Calculated properties

A thin (001)-oriented layer of SrS (around 15 Å in thickness) was studied in HSEsol, where its electron affinity (EA) equals 1.94 eV.
Within r²SCAN, palladium on the platinum site in tetragonal BaPt$_2$Zn$_4$ [P4$_2$/mnm] (1-in-8 replacement) is found to have a cell length a of 7.941 Å, a lattice parameter c of 4.101 Å, a mean dopant–neighbour distance over the 6 closest atoms of 2.641 Å and a relative change in volume per atom of -0.035 %.
monoclinic Nb$_2$V$_2$C$_3$ (001) [C2/m] (5.0 Å slab) was studied in SOGGA, where its work function φ equals 3.96 eV.
The (10-10) surface of Ba7Sr4Ca [P-3m1] (11.7 Å film) was studied in BEEF-vdW (remark: doubtful: it includes the strain energy of another functional's geometry), where its E$_{surf}$ equals 0.41 J/m².
Within AM05, the (110) surface of Sr3CaS4 [P4/mmm] (8.8 Å film) is found to have a theoretical direct gap E$_g$,dir of 2.575 eV.
Within r²SCAN, the (110) surface of Ti3GaO [Cmcm] (8.9 Å film) is found to have a density of states within about 0.2 eV of the Fermi energy of 0.913 states/eV per atom.
monoclinic ScHf$_5$C$_6$ (010) [C2/m] (4.9 Å slab) was studied in optB88-vdW, where its work function φ equals 3.69 eV.
Within HSE06, the (11-20) surface of CuBiS2 [R-3m] (4.2 Å film) is found to have an E$_{surf}$ of 0.12 J/m².